Crystal	System	Method	Lowest unoccupied level of the slab (after the step, with any gaseous product gone, relative to vacuum) [eV]
α-cristobalite SiO2(101) surface with 4.9 single silanol groups/nm²	reaction O-H* + O-SiH3* → (O)2SiH2* + H2 (later ligand exchange; following O-H* + SiH3(NiPr2) → O-SiH3* + HNiPr2; the grafted Si is bonded to one O of the surface), 1.63 nm² cell	HSE06-D3(BJ)//r2SCAN+rVV10	-1.29